At the rev-vdW-DF2 level, cyclo[C(CH2CH3)CH2CH2CHCH] adsorbed on Ni(111) shows a minimum bond length from adsorbed-species carbon to surface nickel of 1.97 Å and a r_max(C–C), adsorbate-internal bonds of 1.55 Å.

At the rev-vdW-DF2 level, CNH* on Al/Ni-terminated NiAl(110) shows a minimum bond length from adsorbed-species carbon to surface nickel of 1.89 Å, a minimum bond length from adsorbed-species carbon to surface aluminum of 1.98 Å, a minimum bond length from adsorbed-species nitrogen to surface aluminum of 1.94 Å, a minimum bond length from adsorbed-species nitrogen to surface nickel of 2.08 Å, an intra-adsorbate C–N bond length of 1.36 Å and an intra-adsorbate N–H bond length of 1.03 Å.